Calculated properties

crystal  symmetry  case  theory  remark  result
thermal ALD of CuAl on Al/Cu-terminated η2-CuAl(001) (axes b < c < a) from [Cu(Me-amd)]2, then Al(CH3)3  -  doses: 10 Pa for 2 s then 100 Pa for 10 s, with 5 s purges, Me-amd: N,N'-dimethylacetamidinate  a mean-field microkinetic model on rev-vdW-DF2 (worse than guessing on published processes)  this model missed its lab check; growth from the precursor alone may be false; the precursor already loosens a ligand as it lands; the model has no sink for the precursor's carbon, so any that stays limits growth; saturation is unsure, as dense layers rebuild the surface; no growth of CuAl, with solid C favoured; that may be false, as this functional puts deposition too far uphill  net Al deposition per ALD cycle at 100 °C 0.00 atoms/nm²; net Cu deposition per ALD cycle at 100 °C 0.0054 atoms/nm²
reaction Rh(EtCp)(cod)* → Rh(cyclo[CCH2CH2CHCHCH2CH2CH])(EtCp)* + H* on Rh(100)  -  cod: 1,5-cyclooctadiene  r2SCAN+rVV10//rev-vdW-DF2  this method puts whole depositions too far uphill; an adsorbed state has a lower form, perhaps behind a barrier; an adsorbate's ring lies on the surface, and has nearly left its metal  surface reaction energy ΔE, each adsorbate in its own cell -2.52 eV
α-alumina  R-3c  Ni substituting for Al (Ni_{Al}), charge -2, spin 1/2, about C1 symmetry, nucleus: O with 3 Al at 1.79 to 1.90 Å and 1 Ni at 2.24 Å, 2.24 Å from the atom with the most spin  DFT-HSE06  -  ¹⁷O A-tensor eigenvalue of smallest magnitude -21.5 MHz; intermediate-magnitude principal value of the ¹⁷O hyperfine tensor -21.6 MHz; ¹⁷O A-tensor eigenvalue of largest magnitude -34.1 MHz; core-polarization contribution to the ¹⁷O isotropic hyperfine coupling constant 2.44 MHz
monoclinic ZrO2  P21/c  Mg on Zr's site, net spin 2 μB at charge +2 and 1 μB at charge +1  HISS  the same atoms are lower as another defect; the host itself traps this carrier about as well; this method missed its lab check  ε(+2/+1) − Ev 0.76 eV; Ec − ε(+2/+1) 5.38 eV
α-cristobalite SiO2(101) surface with 4.9 single silanol groups per nm²  -  band of the Si-O stretch of OH bonded to Ru and Si (one mode per cell) at the reacting site after the step O-Ru(C5H5)(CO)2* + H2O → O-Ru(OH)(CO)2* + CpH (earlier: RuCpEt(CO)2 binds at O-H and loses Et as C2H6), lateral cell size 1.6 nm²  DFT-PBEsol  the product may have lower forms  mean bond length ⟨r⟩ of the stretching bonds 1.684 Å
luzonite Ga3AlAs4  P-43m  Ta substituting for Al (Ta_{Al}), ordered alloy, elemental reference states for all atomic chemical potentials  r2SCAN with HSE06 band edges  not checked against measurements  formation energy (EF = Eg/2) 2.60 eV; lowest-formation-energy charge state at midgap 0.00 e
wurtzite gallium nitride  P63mc  Na interstitial defect (Na_{i}), charge state +1, free-carrier scattering neglected, defect concentration 1 × 10²⁰ cm⁻³, directionally averaged  HSE06 (partly with r2SCAN force constants) + T-matrix and Boltzmann transport  the same calculation in r2SCAN missed its lab check on dopants that give free carriers; the defect's scattering is probably a little low  κL (300 K, boundary MFP 20 nm) 15.7 W/m-K; κL (300 K, boundary MFP 100 nm) 34.4 W/m-K; κL (300 K, boundary MFP 1000 nm) 74.6 W/m-K
polar Pca2₁ phase of Hf0.5Zr0.5O2 with 3.12 cat.% Zn and compensating vacancies on 1.56% of O sites  -  film orientation (001), biaxial strain -2%, one Zr16Hf15ZnO63 SQS, switching path: uniform, polar ↔ spacer layer swap  HSE06 on r2SCAN+rVV10 geometries  -  calculated bandgap (at the transition state) 5.35 eV
pristine Ru(0001)  -  band of the rock of CH3 bonded to three Ru (2 modes per cell) at the reacting site before the step Me* → CH2* + H* (earlier: Me is adsorbed alone), lateral cell size 1.0 nm²  r2SCAN+rVV10  not checked against measurements  IIR per cell (E ⊥ surface) 0.0 km/mol
bare β-Ga2O3(010)  -  F atom (in F5W; bonded to W, and to Ga of the surface; F-W 2.28 Å, F-surface Ga 1.84 Å) of reacted WF6 (split into F5W (on Ga and O) and F (on Ga)), coverage 0.73 per nm²  PBEsol ΔSCF on r2SCAN+rVV10 geometries  its lab check passed, but had no case like this; the surface is metastable, as it has a lower form; other products may be lower  F 1s BE (vs. E_vac of the adsorbate-free surface, one-point calibration to experiment) 690.84 eV
tantalum nitride (TaN)  P-6m2  bound Ar–vacancy pair, with the vacancy on the Ta site,  DFT-r2SCAN  not checked against measurements; the small cell strains the interstitial, raising its energy; a lower, broken-up form of the interstitial isn't counted  log10 of the vacancy-to-host-atom ratio at which half of the argon is trapped at 100 °C -137.6; log10 of the vacancy-to-host-atom ratio at which half of the argon is trapped at 400 °C -76.2; log10 of the vacancy-to-host-atom ratio at which half of the argon is trapped at 800 °C -47.8
bare Cu2O(111)  -  N atom (in C5H8N2; bonded to 3 C; one of 2 alike) of reacted 1,3-dimethylimidazol-2-ylidene (turned into C5H8N2O (with O from the slab, with no bond to the surface)), coverage 0.81 per nm²  r2SCAN on r2SCAN+rVV10 geometries  another termination may be more stable; the surface is metastable, as it has a lower form; includes a rearrangement of the slab; other products may be lower  ground-state partial charge on N from Bader analysis -1.33 e
clean Si(100) surface with the p(2×2) buckled-dimer reconstruction  -  one impact of a neutral 50 eV Xe atom, 0 K slab, normal-incidence trajectory whose line lies 1.79 Å from one Si at the top and 0.84 Å from another Si 1.4 Å under the top, taken at the projectile's force maximum  r2SCAN+rVV10 on r2SCAN geometries  not checked against measurements; one trajectory, not a mean  potential energy U, with U = 0 for the slab at rest and the projectile infinitely far away 10.70 eV
the first intermediate in the aqueous cleavage of the Si-O bond of SiF3-OSn(OH)3 (a cluster model of a silicate of Sn) by water  -  3 further explicit waters, in pure water, associative path; at this point: adduct  B3LYP-D4/C-PCM  -  silicon–oxygen separation along the bond to the leaving group 1.603 Å
Si0.5Ge0.5(100)-(2×1), with one H on each dimer atom, then modified (added O: 3.3 per nm²)  -  recoil ejection of O from the surface, kick along the outward normal to the O atom, which has 2 O-Si bonds to the surface and lies 1.36 Å below the highest atom, 1.22 nm² cell at 0 K  RPBE on r2SCAN geometries  not checked against measurements  unrelaxed removal energy of neutral O (all atoms fixed) 7.97 eV
H-occupied O vacancy in amorphous In-Ta oxide with In:Ta = 5:1  -  -  HSE06 (relaxed in HSE06)  a learned potential made the glass; not checked against measurements; the RPA puts such levels lower in energy; single trapped electrons weren't searched, and may be lower in hybrids; at some sites another trap is over 1 eV lower  standard deviation over sites of the Fermi level at which charge states +1 and -1 have equal formation energy 0.16 eV; site-to-site standard deviation of the +1/-1 thermodynamic transition level, allowing any energy-lowering hop in each charge state 0.27 eV
bare InAs(110)  -  band of the C-H stretch of CH3 bonded to N (the higher in wavenumber of 2 such; 2 modes per cell) at the reacting site after the step SiMe3(NMe2) → SiMe3* + NMe2*, 1.6 nm² cell  DFT-PBEsol  not checked against measurements; the product may have lower forms; rough, from few k-points  IR intensity per cell summed over both in-plane directions 60 km/mol
aqueous [Ir(C2O4)(H2O)4]⁺  -  octahedral, singlet, ligand bound by 2 carboxyl O; ligand, in any protonation state: oxalate  ωB97M-V/SMD//B3LYP-D4 with 12 explicit outer waters  -  intrinsic atomic orbital charge summed over the explicit outer waters 0.55 e
intermediate of the gas-phase abstraction MoO2Br2 + GeH3 → MoO2Br + GeH3Br  -  doublet, with both the old and the new bonds, off the path  ωB97X-D3(BJ)  -  relative entropy at 298 K and 1 bar (vs. separated reactants) -133.3 J/(mol K); total Hirshfeld charge of the reactant 1 fragment -0.31 e; summed atomic spin populations Σρ_spin of the reactant 1 fragment 0.98
interstitial O near the interface of SiO2 on Si(111)  -  2.5 Å into the Si from interface 2, bonded to 2 Si at charge 0  HISS  one site in one model; shallow levels aren't counted  most stable charge state over the full Si bandgap 0.00 e
reaction MoCp(CO)2(NO)* → MoCp(CO)(NO)* + CO* on Mo(111)  -  -  rev-vdW-DF2  this method missed its lab check; an adsorbate's ring lies on the surface, and has nearly left its metal; it probably has a faster way to split  energy barrier for the surface reaction from the adsorbed initial state 0.13 eV
a-In-Ga-O (cation ratio In:Ga = 2:1)  -  In atom (bonded to 6 O; 3.38 Å from the defect) (the lower in shift of 2 such) at an O vacancy (charge 0; the missing O was bonded to 2 In and 1 Ga; nearest metals In at 1.7 Å, Ga at 1.9 Å, In at 2.4 Å, In at 3.4 Å and In at 3.4 Å)  DFT-r2SCAN  not checked against measurements; a learned potential made the glass; it may ionize in a larger cell; with the core hole its sign may differ  initial-state In 1s core-level binding energy shift relative to the In average in the defect-free film -0.40 eV; initial-state In 1s core-level binding energy shift relative to the same atom in the defect-free structure -0.17 eV
a-InGaZnO (In:Ga:Zn = 1:4:1)  -  O atom (neighbours Ga at 1.80 Å (which has 4 O), Ga at 1.81 Å (4 O), Ga at 2.03 Å (6 O)), pristine structure from quench run 6  DFT-r2SCAN  not checked against measurements; a learned potential made the glass  initial-state O 1s core-level binding energy shift relative to the O average in the defect-free film -0.32 eV
bare Ti(0001) surface  -  Si atom (in C5H14NSi; bonded to N and 3 C) of reacted SiMe3(NMe2) (split into C5H14NSi (on Ti) and H (on Ti)), θ = 0.84 nm⁻²  r2SCAN on r2SCAN+rVV10 geometries  other products may be lower  ground-state partial charge on Si from Bader analysis 2.84 e; net Bader charge of the core-ionized silicon atom, core-hole charge included 2.07 e; adsorbate Bader electron gain in the core-hole state (overstates charge transfer) 0.44